Calculated properties

We ran r2SCAN+rVV10 on monoclinic ScBiS2 (C2/c) and found that its formation energy is -1.44 eV/atom.
We ran r2SCAN on CuAlO2 (Pna21) and found that its shear modulus is 44 GPa and its Young's modulus is 117 GPa.
We ran r2SCAN+rVV10 on cubic Bi4Tl3Na9 (Pm-3m) and found that its magnetic moment is 0.00 μB/atom.
We ran r2SCAN+rVV10 on a (001) slab of triclinic Ga3N2O2F11 (P-1) and found that its ionization potential is 8.01 eV.
When orthorhombic TiMnO4 (Pmc2_1) is calculated with HSE06, on the structure from r2SCAN+U, the electronic permittivity is 6.13.
When orthorhombic Ga2Ca2O5 (Ima2) is calculated with TASK, the theoretical band gap is 4.04 eV.
We ran r2SCAN+rVV10 on Li3ScTiV3Co5Ge5 (Cm) and found that its bulk modulus is 162 GPa.
When tetragonal Al2RuTc4Mo3 (P4/mmm) is calculated with PBEsol, the magnetic moment is 0.00 μB/atom.
When zincblende GeC (temperature: 300) is calculated with r2SCAN, the lattice thermal conductivity in its best direction at 300 K by the Boltzmann equation in r2SCAN is 286.77 W/(m K), the mean lattice thermal conductivity with one isotope of each element at 300 K by the Boltzmann equation in r2SCAN is 1172.32 W/(m K), the share of the heat-carrying phonons' scattering that is by four-phonon collisions at 300 K by the Boltzmann equation in r2SCAN is 2.0 %, the free path beyond which half of the heat is carried at 300 K by the Boltzmann equation in r2SCAN is 436.2 nm, the lattice thermal conductivity along a at 300 K by the Boltzmann equation in r2SCAN is 286.77 W/(m K) and the lattice thermal conductivity along b at 300 K by the Boltzmann equation in r2SCAN is 286.77 W/(m K).
When monoclinic MoHoSr2O6 (P2_1/c) is calculated with r2SCAN+U (remark: 4f levels left out), the theoretical least direct gap is 1.13 eV.
We ran r2SCAN on TaO(AsO4) (Cmc21) (remark: without LO-TO splitting) and found that its highest zone-center phonon is 1057 cm-1.
When W4Cu2Ga7Al2Ge (P-42m) is calculated with r2SCAN, the formation energy is -0.02 eV/atom.
When tetragonal NiBeO2 (P4_2/mmc) is calculated with r2SCAN, the formation energy is -1.98 eV/atom.
When rhombohedral GaBeBO4 (R-3) is calculated with r2SCAN, the lattice thermal conductivity in its best direction at 300 K by the Boltzmann equation in r2SCAN is 17.52 W/(m K) and the ratio of the lattice thermal conductivity to the linear expansion at 300 K in r2SCAN is 4.87 MW/m.
When monoclinic HfRbCsO3 (P2_1/m) (temperature: 300) is calculated with HSE06, the lattice thermal conductivity along c at 300 K by the Boltzmann equation in HSE06 is 0.73 W/(m K).
We ran Boltzmann equation in r2SCAN on monoclinic HfLi2Cs2O4 (C2/m) (temperature: 300) and found that its mean lattice thermal conductivity in r2SCAN at 300 K is 0.76 W/(m K), its lattice thermal conductivity in its worst direction at 300 K by the Boltzmann equation in r2SCAN is 0.69 W/(m K), its ratio of the best direction's lattice thermal conductivity to the worst's at 300 K by the Boltzmann equation in r2SCAN is 1.25, its mean width of the phonons, as a share of their frequency, at 300 K by the Boltzmann equation in r2SCAN is 6.30 % and its share of the lattice thermal conductivity that is tunnelling between modes at 300 K by the Boltzmann equation in r2SCAN is 39.00 %.
When monoclinic Ti5ZrN6 (C2/m) is calculated with r2SCAN, the density is 5.77 g/cm³, the energy above competing phases is 39 meV/atom, the cohesive energy is 6.73 eV/atom and the states at Fermi level is 0.42 per eV per atom.
We ran r2SCAN on cubic SiTe2 (I-43m) and found that its formation energy is -0.07 eV/atom.
We ran r2SCAN, with independent particles on W3MoRe2C6 (P-6) and found that its film's extinction coefficient k at 365 nm is 2.58 and its film's refractive index n at 365 nm is 3.97.
When trigonal Zn2MgN2 (P-3m1) is calculated with ensemble Monte Carlo (on r2SCAN's valleys corrected by HSE06), the maximum drift velocity of electrons is 3.02 10⁷ cm/s, the field at which electrons reach 90% of their maximum velocity is 94 kV/cm, the electron mobility along the field by Monte Carlo is 790 cm²/(V s) and the mean velocity of electrons over their first 50 nm at 300 kV/cm is 4.14 10⁷ cm/s.
We ran r2SCAN on ReAlGe (I4mm) and found that its shear modulus is 164 GPa and its Young's modulus is 390 GPa.
We ran r2SCAN on cubic AlCa2Li (Fm-3m) and found that its formation energy is -0.17 eV/atom.
We ran r2SCAN on Tl2AgGa3Al4S12 (P21) and found that its lattice thermal conductivity in its best direction at 300 K by the Boltzmann equation in r2SCAN is 0.51 W/(m K).
We ran r2SCAN on tetragonal Al2MgO4 (P4_122) and found that its bulk modulus is 213 GPa. As measured, Al2MgO4 (spinel, Fd-3m) has a bulk modulus of 197 GPa.
We ran HSE06 on tetragonal MnCsP (P4/nmm) and found that its theoretical least direct gap is 1.54 eV.
We ran r2SCAN on trigonal ThMg2SiN4 (P3_121) and found that its bulk modulus is 134 GPa.
We ran r2SCAN on LiTiAlB6 (P6mm) (spin-orbit: if heavy) and found that its logarithmic mean energy of the phonons that couple is 59.4 meV, its London penetration depth without defects in r2SCAN, with any correction for spin-orbit coupling is 60 nm, its coherence length without defects in r2SCAN, with any correction for spin-orbit coupling is 214 nm, its spread of the superconducting gap over the Fermi surface in r2SCAN, with any correction for spin-orbit coupling is 301 % and its product of λ and the phonons' mean square energy in r2SCAN, with any correction for spin-orbit coupling is 2205 meV².
When rhombohedral MgSb2Te2Se2 (R-3m) (temperature: 300, bands: hse06, carriers: electrons, doping: 19) is calculated with strained cells' levels (r2SCAN, without spin-orbit coupling), the electrons' deformation potential is 4.0 eV.
We ran r2SCAN on trigonal Al6Cu3Co (P-3m1) (spin-orbit: if heavy) and found that its phonon-limited resistivity at 300 K along the best direction in r2SCAN, with any correction for spin-orbit coupling is 7.73 μΩ cm, its ratio of the highest to the lowest resistivity by direction in r2SCAN, with any correction for spin-orbit coupling is 1.44, its phonon-limited resistivity at 77 K by Ziman's formula in r2SCAN, with any correction for spin-orbit coupling is 0.80 μΩ cm, its rise of the phonon-limited resistivity with temperature at 300 K in r2SCAN, with any correction for spin-orbit coupling is 0.402 % per K, its Drude lifetime of the electrons at 300 K in r2SCAN, with any correction for spin-orbit coupling is 28.9 fs and its plasma energy in r2SCAN is 4.43 eV.
When monoclinic Be5Si2N6 (C2/c) is calculated with HSE06, the theoretical least direct gap is 6.44 eV, the density is 3.07 g/cm³ and the energy above competing phases is 39 meV/atom.
We ran Boltzmann equation in the hybrid HSE06 on orthorhombic Ti4BaO9 (Pmmn) and found that its share of the lattice thermal conductivity that is tunnelling between modes at 300 K by the Boltzmann equation in HSE06 is 31.90 %, its ratio of the best direction's lattice thermal conductivity to the worst's at 300 K by the Boltzmann equation in HSE06 is 2.10, its lattice thermal conductivity in its worst direction at 300 K by the Boltzmann equation in HSE06 is 1.57 W/(m K), its mean width of the phonons, as a share of their frequency, at 300 K by the Boltzmann equation in HSE06 is 4.42 % and its mean lattice thermal conductivity in HSE06 at 300 K is 2.3 W/(m K). As measured, it has a thermal conductivity of 0.02 W/(cm K) (ceramic, 298 K).
We ran optB86b-vdW on rhombohedral Ti2BiAgO6 (R3) and found that its magnetic moment is 0.00 μB/atom.